Computed values

diniobium carbide [P3̄m1], Cd dopant on a Nb site, 1 in 18 | r2SCAN+SOC | substitution energy E_sub: 2.9 eV
(110) TiAgAl₂ surface [P4mm], 6.3 Å film | PBEsol | surface energy: 1.4 J m-2
HgGeS, (11-20) film, about 9 Å thick, with Pb for the outermost Ge | LDA | CBM depth below vacuum: 3.9 eV
(010) Y₆Au₅Sn surface [Cmmm], 7.6 Å film | vdW-DF2 | vacuum work function: 3.7 eV
Ba₂Ir₂S₃O [Pm] | MACE-MPA-0 (machine-learned potential) | heat of formation: -1.1 eV/atom
Y₂IrNi₃ [R3̄m] | WC | density of electronic states g(E) within roughly 0.4 eV on either side of the Fermi level: 0.831 states/eV per atom
CaCu₄In [F4̄3m], Zr dopant on a Ca site, 1 in 4 | LDA (remark: doubtful: it includes the strain energy of another functional's geometry) | substitution energy E_sub: -0.3 eV
PtGaAl₄ [I4₁/amd] | HSE06 (remark: doubtful: it includes the strain energy of another functional's geometry) | heat of formation: -0.6 eV/atom